{"compound": "amorphous In-Ga-Zn oxide (In:Ga:Zn = 3:2:1)", "system": "O atom (bonded to 2 In and 1 Ga; 3.13 Å from the defect) at an O vacancy holding one H (charge +1; as H on metal; the missing O was bonded to 2 In and 1 Ga; nearest metals In at 1.9 Å, In at 2.1 Å, Ga at 2.7 Å, Ga at 3.1 Å and Ga at 3.4 Å)", "method": "r2SCAN", "remark": "not checked against measurements; a learned potential made the glass; without the cell's charged background, about 0.2 eV higher per unit of positive charge; with the core hole its sign may differ", "O 1s BE shift (initial state only) vs. mean O BE of the defect-free film [eV]": -0.30, "initial-state chemical shift of the O 1s XPS binding energy from the same atom's defect-free value [eV]": -0.15}
{"compound": "clean a-Al₂O₃ slab", "system": "N atom (bonded to 3 H, and to Al of the surface) of intact adsorbed NH3, θ = 0.90 nm⁻²", "method": "PBEsol ΔSCF on r2SCAN+rVV10 geometries", "remark": "not checked against measurements; one small patch, and a learned potential made the glass", "nitrogen 1s core-electron binding energy shift (ΔCEBE) from N bonded to 3 H in gaseous NH₃ [eV]": 2.07}
{"compound": "CCHCHCHC* → CHCHC* + CHC* on D0₂₃ ZrAl₃(110) (Al-terminated)", "method": "rev-vdW-DF2", "remark": "not checked against measurements", "reaction energy for separately adsorbed reactants and products [eV]": 0.30}
{"compound": "CuAu-I ordered InGaAs₂", "space_group": "P4̄m2, No. 115", "system": "Si_Ga, In and Ga in alternate (001) planes (the real alloy is mostly random), charge +1, D2d symmetry, atom: the defect's Si, with 4 As as neighbours", "method": "r2SCAN", "largest wavenumber from the one-atom partial Hessian (rest of the lattice frozen) [cm-1]": 326, "second-highest vibrational wavenumber from the single-atom partial Hessian (all other atoms frozen) [cm-1]": 326, "ν̃_E (softest axis, all other atoms fixed) [cm-1]": 320}
{"compound": "V_N near the Si₂N₂O/Si(001) interface", "system": "depth 1.4 Å in a-Si₂N₂O from interface 1, site with 3 Si bonds, Fermi level at the Si valence-band maximum, referenced to N₂ molecules", "method": "HSE06", "remark": "one site in one model; not checked against measurements", "E_form(q = +1) [eV]": 1.71, "E_form(q = 0) [eV]": 3.48}
{"compound": "wurtzite ZnO", "space_group": "P63mc", "system": "Cu on Zn's site next to a vacancy of Zn, net spin 3 μB at charge 0 and 2 μB at charge -1", "method": "HSE06", "remark": "a lower electronic state was found; such energies were too low in their lab check", "vertical emission energy for radiative electron capture at charge state 0 [eV]": 0.91, "optical ionization energy (vertical) for electron detrapping from charge -1 [eV]": 2.34, "vertical emission energy for recombination of a valence band hole with the defect in charge state -1 [eV]": 0.20, "vertical valence-band-to-defect transition energy, initial charge 0 [eV]": 1.64}
{"compound": "amorphous indium gallium zinc oxide with an atomic ratio of In:Ga:Zn = 1:1:4", "system": "O atom (neighbours Ga at 1.93 Å (which has 5 O), Zn at 2.02 Å (5 O), Ga at 2.05 Å (5 O), In at 2.20 Å (5 O); 2.44 Å from the defect) at interstitial H (charge -1; as H on metal; nearest metals Zn at 1.8 Å, Ga at 1.8 Å, Zn at 2.2 Å, Zn at 2.5 Å and Zn at 2.7 Å)", "method": "r2SCAN", "remark": "such values missed their lab check; a learned potential made the glass; usually not the lowest form at this charge", "¹⁷O QCC (C_Q) [MHz]": 2.91, "ηQ": 0.34}
{"compound": "tetragonal HfSiO₄", "space_group": "I4₁/amd, No. 141", "system": "Ti_Hf-V_Hf pair, charge 0, atom: Ti with 7 O at 1.84 to 2.18 Å, part of the defect", "method": "r2SCAN ΔSCF", "remark": "such values missed their lab check, which had only other elements", "Ti 2p XPS chemical shift vs. Ti on the Hf site (q = 0) [eV]": -0.28, "initial-state component of the Ti 2p XPS chemical shift, referenced to titanium substituting for hafnium in the 0 charge state [eV]": -0.54, "final-state relaxation contribution to the Ti 2p BE shift (reference: Ti on the Hf sublattice at charge 0) [eV]": 0.26}